Within MACE-MPA-0 (machine-learned potential), Ti2Co3Ir (R-3m, No. 166) is found to have a bulk modulus of 212 GPa.

Within SevenNet-l3i5 (machine-learned potential), Cd4SSeTe2 (Amm2, No. 38) is found to have a bulk modulus of 40 GPa.

the Ca2ZnGa6(110) surface (C2/m, No. 12) (t_film = 5.0 Å) was studied in WC (remark: doubtful: it includes the strain energy of another functional's geometry), where its surface energy equals 0.9 J/m².

Within DFT-HSE06, TlCdCrCl6 (P312, No. 149) is found to have a net moment of 0.3 μB per atom.

A sheet of Mo4S5Se2Te was studied in SOGGA (remark: doubtful), where its electron affinity equals 3.8 eV.

Within DFT-HSE06, SnGeSe2 (P2_1/m, No. 11) is found to have a calculated band gap of 1.2 eV.

Within DFT-HSE06, the point defect O_i^{0} in Ta15Ru (Pm-3m, No. 221) (ruthenium-rich, 32 atoms/cell) (remark: doubtful: it includes the strain energy of another functional's geometry) is found to have a defect formation energy of -4.0 eV.

Within DFT (LDA), Ca4In3 (R-3, No. 148) (remark: doubtful: it includes the strain energy of another functional's geometry) is found to have an energy of formation of -0.5 eV per atom.

CaNiAgGe (P4/nmm, No. 129) was studied in DFT-HSE06 (remark: doubtful: it includes the strain energy of another functional's geometry), where its energy of formation equals -0.3 eV per atom.

Nb4VW3 (Cmmm) was studied in DFT-r2SCAN, where its transverse speed of sound in a polycrystal equals 1.821 km/s and its elastic Debye temperature equals 241.7 K.

Within DFT-HSE06, the AgZnAsO4(100) surface (I-4, No. 82) (t_film = 12.4 Å) is found to have a calculated smallest direct gap of 2.801 eV.

Within DFT-r2SCAN, Y4PdAg2Ga (R-3m, No. 166) is found to have a density of states within about 0.2 eV of the Fermi level of 0.642 states/eV per atom.